- Cr2Ti3N5 [R-3m, #166]: GGA-PBEsol (remark: not the ground state; doubtful: it includes the strain energy of another functional's geometry) ΔHf -1.37 eV atom⁻¹
- VBiSe4 [P2/m, #10]: DFT-LDA (remark: doubtful: it includes the strain energy of another functional's geometry) ΔHf -0.38 eV atom⁻¹
- Ni2Ga2S4BrCl3, sheet: GGA-PBEsol ΔHf -0.64 eV atom⁻¹
- ordered CdTe0.75S0.25 [P-43m, #215]: GGA-PBE ΔHf -0.49 eV atom⁻¹